| compound | symmetry | theory | cell volume per atom [Å³/atom] |
|---|---|---|---|
| W2O5F | No. 123 | DFT-PBE | 14.3 |
| NiBe2Si | I4/mmm | DFT-r2SCAN | 9.8 |
| Na2TiBr6 | No. 148 | r2SCAN+rVV10 | 28.2 |
| Sr2Ag3Bi3S8 | No. 166 | DFT-r2SCAN | 23.8 |